Formula; Case; Theory; Remark; Result
dehydrated amorphous SiO₂ surface exposing strained silicon atoms and bearing 1.4 free OH groups per square nanometer; "C atom (bonded to 3 H and C; one of 4 alike) of intact adsorbed SiH3(NiPr2), coverage 0.69 per nm²"; HSE06 ΔSCF on r2SCAN+rVV10 geometries; "its lab check passed, but had no case like this; one small patch, and a learned potential made the glass; the surface is metastable, as it has a lower form; at best metastable, as a reacted form is lower"; C 1s binding energy (referenced to the vacuum level of the adsorbate-free surface, calibrated to one measured line) 290.56 eV
bare Pnma-NiSi(010) (shortest cell edge along b); "C atom (in C3H10AlN; bonded to 3 H and N; one of 3 alike) of reacted AlH3(NMe3) (split into C3H11AlN (on Ni and Si) and H (on Si)), coverage 0.89 per nm²"; r2SCAN ΔSCF on r2SCAN+rVV10 geometries; "its lab check passed, but had no case like this; the thin slab distorts; the surface is metastable, as it has a lower form; other products may be lower; the hole is probably overscreened in this small cell"; BE(C 1s) relative to the Fermi edge with single-line experimental calibration 286.99 eV